Computed values

Calculations on a short-circuited TiN(111)/Hf0.5Zr0.5O2(001)/TiN(111) capacitor with a polar Pca2_1 film and Ti-terminated electrodes (8 cation planes thick, ordered alloy, rock-salt TiN strained to fit the film, abrupt single-domain model, polarization counted from cubic fluorite, with 1/6 O removed for each outermost cation at its top interface, polarized away from the top interface, at the interface that the polarization points toward) with r²SCAN+rVV10 (remark: not checked against measurements; the film became distorted at an interface; the film reconstructed here) yield an interlayer spacing between the last cation layer of the film and the first electrode layer of 2.63 Å, a buckling of the interfacial electrode plane of 0.19 Å, a net Bader charge on the half of the electrode adjacent to the interface of 5.86 e/nm², a mean Bader charge on the outermost oxygen atoms of the film of -1.41 e and a signed distance from the film's outermost cation plane to its outermost oxygen atom (outward positive) of 1.54 Å. With r²SCAN+rVV10, we obtain for a wurtzite Al0.67Sc0.33N(0001) capacitor with short-circuited Al(111) electrodes (8 cation planes thick, ordered alloy with zigzag chains of the rarer cation, fcc Al strained to fit the film, abrupt single-domain model, with 1/3 N removed for each outermost cation at its top interface, polarized toward the top interface, at the interface that the polarization points away from) (remark: not checked against measurements; an electrode reconstructed) an interlayer spacing between the last cation layer of the film and the first electrode layer of 2.58 Å, a buckling of the interfacial electrode plane of 0.89 Å, a net Bader charge on the half of the electrode adjacent to the interface of 5.57 e/nm², a mean Bader charge on the outermost nitrogen atoms of the film of -2.29 e and a signed distance from the film's outermost cation plane to its outermost nitrogen atom (outward positive) of 0.56 Å.